Calculated properties

We ran r²SCAN on orthorhombic ScY2Zr [Amm2, no. 38] and found that its largest sphere-integrated spin magnetic moment is 0.37 μ_B.